r2SCAN predicts that MnFeNi2 [P4/mmm] has a cell length a of 3.621 Å and a unit-cell parameter c of 3.509 Å.